Formula  Space group  System  Method  Remark  Result
Hf3Rh2PdAl3  P-62m  -  DFT (LDA)  -  D(E) averaged from about 0.2 eV below to about 0.2 eV above EF 0.475 states/eV per atom
WSi  P213  -  WC  -  D(E) averaged from about 0.2 eV below to about 0.2 eV above EF 0.583 states/eV per atom
CoNb  Pm-3m  on the lattice of CoV  DFT-r2SCAN  -  D(E) averaged from about 0.2 eV below to about 0.2 eV above EF 0.427 states/eV per atom; ⟨vF⟩ 6.290 10⁵ m/s; near-EF spin polarization 32.12 %; largest on-site spin moment 1.495 μB
ZrNi2In3  P6/mmm  -  SCAN  -  D(E) averaged from about 0.2 eV below to about 0.2 eV above EF 0.491 states/eV per atom
MgTaPt2  Fm-3m  -  AM05  -  D(E) averaged from about 0.2 eV below to about 0.2 eV above EF 0.709 states/eV per atom; ⟨vF⟩ 4.852 10⁵ m/s
Ta5Mn4Fe  P4/mmm  -  DFT (LDA)  -  D(E) averaged from about 0.2 eV below to about 0.2 eV above EF 0.459 states/eV per atom; near-EF spin polarization 24.55 %; largest on-site spin moment 0.577 μB
Y3RhZn2  P4/mmm  -  r2SCAN+rVV10  doubtful  D(E) averaged from about 0.2 eV below to about 0.2 eV above EF 0.678 states/eV per atom
NiAs-type MoN  P63/mmc  at 1.5 GPa  DFT-HSE06  -  D(E) averaged from about 0.2 eV below to about 0.2 eV above EF 0.347 states/eV per atom; ⟨vF⟩ 9.108 10⁵ m/s
rutile NbO2  P42/mnm  -  DFT-HSE06  -  D(E) averaged from about 0.2 eV below to about 0.2 eV above EF 0.279 states/eV per atom
CdSnS  P3m1  +2.4% biaxial strain in the (0001) plane, other dimensions held  LAK  -  D(E) averaged from about 0.2 eV below to about 0.2 eV above EF 0.294 states/eV per atom; ⟨vF⟩ 6.416 10⁵ m/s
LaYBiO2  P4/mmm  -  r2SCAN+SOC  -  D(E) averaged from about 0.2 eV below to about 0.2 eV above EF 0.141 states/eV per atom
Sr2Au4AgSn3  P-4m2  +2% biaxial strain in the (001) plane  DFT-PBEsol  -  D(E) averaged from about 0.2 eV below to about 0.2 eV above EF 0.352 states/eV per atom; strain energy 3.631 meV per atom; average in-plane stress (tensile positive) 1.206 GPa
SbInPAs  R3m  -  r2SCAN-L  doubtful: the cells may differ in a second way, such as a distortion that only some of them made, so their differences needn't come from the stated change  D(E) averaged from about 0.2 eV below to about 0.2 eV above EF 0.126 states/eV per atom
Ta3WCN2  Imm2  -  DFT-PBEsol  -  D(E) averaged from about 0.2 eV below to about 0.2 eV above EF 0.315 states/eV per atom
FeSe  P63/mmc  -  DFT-HSE06  not the ground state  D(E) averaged from about 0.2 eV below to about 0.2 eV above EF 0.290 states/eV per atom; near-EF spin polarization 13.26 %; largest on-site spin moment 3.240 μB
V2InN  P63/mmc  on the lattice of Ti2InN  DFT-r2SCAN  -  D(E) averaged from about 0.2 eV below to about 0.2 eV above EF 0.880 states/eV per atom
EuOBr  P4/nmm  +2.4% uniaxial strain along [001], other dimensions held  rev-vdW-DF2+SOC  -  D(E) averaged from about 0.2 eV below to about 0.2 eV above EF 1.763 states/eV per atom; largest on-site spin moment 6.035 μB; highest atom-resolved orbital moment mL in absolute value 1.120 μB
Ti2NbS3Te3  P3m1  on the lattice of Hf2NbS3Te3  r2SCAN+D3(BJ)  -  D(E) averaged from about 0.2 eV below to about 0.2 eV above EF 0.688 states/eV per atom
Ir8Cu  I4/mmm  -  AM05  -  D(E) averaged from about 0.2 eV below to about 0.2 eV above EF 1.138 states/eV per atom
RbAuF4  P4/mmm  -  MS0  -  D(E) averaged from about 0.2 eV below to about 0.2 eV above EF 0.146 states/eV per atom
VMn2GaO6  R3  -  DFT-PBEsol  -  D(E) averaged from about 0.2 eV below to about 0.2 eV above EF 0.398 states/eV per atom; near-EF spin polarization 98.26 %; largest on-site spin moment 3.935 μB
ε-Ag3Sn  Pmmn  +1% biaxial strain in the (100) plane  HISS  -  D(E) averaged from about 0.2 eV below to about 0.2 eV above EF 0.222 states/eV per atom
Mo8Ru  I4/mmm  -  DFT-r2SCAN  -  D(E) averaged from about 0.2 eV below to about 0.2 eV above EF 0.827 states/eV per atom; Voigt–Reuss–Hill shear modulus 115.9 GPa; aggregate Young's modulus Y (VRH) 304.8 GPa; second-order elastic constant C11 468.7 GPa; second-order elastic constant C12 176.2 GPa; second-order elastic constant C13 177.9 GPa
GaAlNBi  Pmn21  -  HLE17  -  D(E) averaged from about 0.2 eV below to about 0.2 eV above EF 0.292 states/eV per atom